Calculated properties

oxygen vacancy with an added nitrogen atom near the interface of monoclinic HfO2(001) deposited on amorphous SiO2, distance to interface 2 = 0.8 Å, in m-HfO2 | HSE06 (remark: one site in one model; the passivant doesn't stay bonded at the defect; this method missed its lab check) | Fermi contact coupling of 14N at the atom carrying the most spin, charge state +4: 37.1 MHz